Calculations on an In–H defect pair (In_Ge–H_i) in diamond-cubic Ge (No. 227) (at the measured lattice, charge 0, Cs symmetry, atom: the defect's H, with 1 Ge and 1 In as neighbours) with DFT-r2SCAN (remark: the cell may be too small) yield a bond angle Ge-H-In of 144 degrees.